Simulation summary

tetragonal MgYSc4 [P4/mmm] was studied in HSE03, where its density of states N(E) averaged over approximately E_F ± 0.2 eV equals 1.287 states/eV per atom.
Within r2SCAN meta-GGA, the tetragonal BaNiSi (101) surface [P4/nmm] (film thickness 11.1 Å) is found to have a density of states N(E) averaged over approximately E_F ± 0.2 eV of 0.692 states/eV per atom.
A neutral Fe-on-In antisite in Mn2FeInN [P4/mmm] (30-atom cell) was studied in PBEsol+DMFT, where its max. long-lived d moment (PM state) equals 3.198 μB and its largest instantaneous d-shell magnetic moment equals 3.443 μB.
the monoclinic FeAuSb4 (110) surface [P2/m] (film thickness 9.4 Å) was studied in WC, where its work function Φ equals 4.6 eV.
Within DFT (PBEsol), Ti6CoS2 [P-62m] is found to have a density of states N(E) averaged over approximately E_F ± 0.2 eV of 0.658 states/eV per atom, an arithmetic mean of the Voigt and Reuss shear moduli of 90.34 GPa, an E_VRH of 228.7 GPa, a C11 of 281.9 GPa, a C12 of 106.2 GPa and a C13 of 107.2 GPa.
triclinic CsInBr3 [P-1] was studied in DFT (PBEsol), where its calculated maximum gap around the Fermi energy equals 2.650 eV and its calculated gap between the highest occupied and lowest unoccupied levels equals 2.650 eV.
Within r2SCAN meta-GGA, orthorhombic LiGdO2 [Pnma] (remark: doubtful: it includes the strain energy of another functional's geometry) is found to have a formation energy of -3.1 eV atom⁻¹.
N substituting for O (4-fold site) in BaCoSe2O8 [R-3] (1 in 24) was studied in r2SCAN+rVV10, where its total magnetic moment per cell equals 10 μB and its largest atomic spin magnetic moment equals 2.807 μB.
Within PET-OMAD-S (machine-learned potential), Hf4C2AsSe [P-6m2] is found to have a formation energy of -1.2 eV atom⁻¹.
monoclinic Mg3S2Se [Cc] was studied in HSE06 hybrid DFT, where its minimum nearest-neighbour distance equals 2.451 Å.
Within HSE06 hybrid DFT, neutral interstitial strontium (Sr_i) in monoclinic Sr2CaPt8Pd [C2/m] (36-site supercell) is found to have a density of states N(E) averaged over approximately E_F ± 0.4 eV of 0.457 states/eV per atom.
Within r2SCAN meta-GGA, a neutral selenium monovacancy (V_Se) (4-fold site) in rhombohedral ScZr4Se8 [R-3m] (26-site supercell) is found to have an avg. 1NN radial relaxation around the defect (+ outward, − inward) of -0.019 Å and a max. displacement of host atoms of 0.101 Å.
Within vdW-DF-cx, neutral interstitial sulfur (S_i) in monoclinic Mg2Pb5S7 [C2/m] (relative to the pure elements, supercell of 42 atoms) (remark: doubtful: it includes the strain energy of another functional's geometry) is found to have a ΔE_f of 1.3 eV.
Within r2SCAN+SOC, a neutral Mg vacancy (site 1 of 3) in Mg5Pt6Al [Immm] (24-atom cell) is found to have a density of states N(E) averaged over approximately E_F ± 0.4 eV of 0.226 states/eV per atom.
A neutral cobalt monovacancy (V_Co) in cubic CoZnSb [F-43m] (relative to the pure elements, supercell of 24 atoms) was studied in MACE-MPA-0 (machine-learned potential), where its ΔE_f equals -0.1 eV.
Within SCAN+rVV10, the orthorhombic RaSrCdSb2 (010) surface [Cmc21] (film thickness 9.4 Å) (remark: doubtful: it includes the strain energy of another functional's geometry) is found to have an E_surf of 0.6 J/m².